Calculated properties

## indium oxybromide (space group Pmmn)
vdW-DF-cx results
net magnetic moment μ: 0.00 μ_B/atom